First-principles data

Y$_{3}$Rh$_{2}$Ag (P4/mmm, #123), ε$_{biax}$ = +1.5% in the (001) plane by SOGGA -> ⟨σ$_{∥}$⟩ (tension positive) 1.704 GPa
IrSnTe (P2$_{1}$/c, #14), ε$_{biax}$ = -1.5% in the (001) plane by DFT-PBEsol -> ⟨σ$_{∥}$⟩ (tension positive) -4.178 GPa
Sb$_{2}$S$_{2}$Se (R-3m, #166), ε$_{biax}$ = -2.25% in the (0001) plane by r²SCAN+D3(BJ) -> ⟨σ$_{∥}$⟩ (tension positive) -2.583 GPa